At the PBEsol level, Tl₂Cu₂ZrS₄ (010) (C2/m, No. 12) (7.4 Å thick film) shows an electron affinity of 3.78 eV.
According to HSE06, LaYS₃ (110) (P2₁/m, No. 11) (10.6 Å thick film) has an electron affinity of 4.08 eV.